crystal, space group, system, theory, remark, surface energy γ [J m⁻²]
TiW2Mn, P4/nmm, "(100) surface, 8.6 Å film", vdW-DF-C09, doubtful: it includes the strain energy of another functional's geometry, 3.5
(111)-oriented Y₆Al₂N surface, Fm3̄m, 21.9 Å film, SCAN+rVV10, doubtful: it includes the strain energy of another functional's geometry, 1.2
(112̄0)-oriented Ga₄AlN₂P₃ surface, R3m, 3.6 Å film, r2SCAN+SOC, doubtful: it includes the strain energy of another functional's geometry, 0.4
(001)-oriented TaNiB surface, Cmcm, 4.6 Å film, CHGNet 0.3.0 (machine-learned potential), -, 2.3
(110)-oriented NiSnSb surface, Pmn2₁, 8.7 Å film, PBEsol, -, 0.8
BiF₃ (bismuth trifluoride), Pnma, "(100) surface plane, 6.5 Å film", AM05, doubtful: it includes the strain energy of another functional's geometry, 0.7
(010)-oriented Ca₅MnP₄ surface, Cm, 4.0 Å film, PBEsol, not the ground state, 0.7
(110)-oriented HfAgCuIn surface, F4̄3m, 6.9 Å film, optB88-vdW, doubtful: it includes the strain energy of another functional's geometry, 1.3
(100)-oriented Y₄BiTe₃ surface, I4/mmm, 6.1 Å film, r2SCAN, -, 0.4
(100)-oriented Rb₂NiS₂ surface, Immm, 10.3 Å film, BLYP+U, doubtful: it includes the strain energy of another functional's geometry, 0.5
Au6Cu3Ga2, P-1, "(100) surface, 4.6 Å film", r2SCAN, -, 1.0
(010)-oriented Cs₂PdTe₂ surface, Immm, 16.4 Å film, HSE06, -, 0.3
(110)-oriented WPt₂Ge₃ surface, Pmc2₁, 10.1 Å film, PET-OMAD-S (machine-learned potential), -, 1.6
Fe2Pt3Ni, P4/mmm, "(110) surface, 7.6 Å film", PBEsol, -, 2.5
(001)-oriented Cu₂InSn surface, Pmmn, 14.3 Å film, SevenNet-0 (machine-learned potential), -, 0.6
(100)-oriented CuInSn surface, P4/nmm, 4.5 Å film, r2SCAN, -, 0.6
(110)-oriented TaMnRuGa surface, F4̄3m, 6.4 Å film, HSE06, doubtful: it includes the strain energy of another functional's geometry, 1.3
La3Al2Sn2, Immm, "(010) surface, 9.1 Å film", HSE06, doubtful: it includes the strain energy of another functional's geometry, 1.2
(112̄0)-oriented Co₃PdNi₂ surface, P3m1, 5.1 Å film, MACE-MPA-0 (machine-learned potential), -, 2.1
(100)-oriented In₂Ga₂AlAs₅ surface, I4̄m2, 6.2 Å film, LDA, doubtful: it includes the strain energy of another functional's geometry, 0.8
Mg5S4Se, I4/mmm, "(100) surface, 7.4 Å film", r2SCAN, -, 0.9
(101̄0)-oriented CaSb surface, P6₃/mmc, 12.3 Å film, LDA, "doubtful: the k-mesh, or the interpolation on it, may be too coarse", 0.6
Pb2SeTe, R3m, "(11-20) surface, 8.7 Å film", HSE06, -, 0.2
(101̄1)-oriented Fe₇Pt₆ surface, R3̄m, 4.1 Å film, PBEsol, -, 2.3
Cr2AlC, R-3m, "(11-20) surface, 7.0 Å film", HSE06, doubtful: it includes the strain energy of another functional's geometry, 1.6
(010)-oriented NbRu₃Ni₂Al₄ surface, Amm2, 6.3 Å film, r2SCAN-L, doubtful: it includes the strain energy of another functional's geometry, 2.1
(0001)-oriented Ti₂Pt₃Zn₂ surface, R3̄m, 13.2 Å film, PBEsol, -, 1.0
(112̄0)-oriented YAlCO surface, P6₃mc, 3.4 Å film, MACE-MPA-0 (machine-learned potential), -, 1.3
(112̄0)-oriented SrPtGa surface, P6̄m2, 6.5 Å film, HSE06, doubtful: it includes the strain energy of another functional's geometry, 0.9
(010)-oriented Ca₂Fe₂Ge₂N surface, C2/m, 3.9 Å film, PBEsol, -, 1.5
(010)-oriented Sc₆ZnSe₅ surface, C2/m, 17.2 Å film, r2SCAN, -, 0.9
InGa2AsSb2, Cm, "(010) surface, 6.5 Å film", PBEsol, -, 0.5